{"formula": "FePt₃Pd₂", "sg": "Pmmm", "case": "on the lattice of FePt3Ni2", "xc": "PBE", "mean distance to the nearest neighbour [Å]": 2.643, "mean distance from the Pd site to its 12 nearest neighbours [Å]": 2.697}
{"formula": "TiSiC2", "sg": "P3m1", "case": "-1.5% biaxial strain in the (11-20) plane", "xc": "MACE-MPA-0+D3(BJ) (machine-learned potential)", "energy relative to the unstrained cell [meV/atom]": 5.095, "mean in-plane stress, positive in tension [GPa]": -4.740}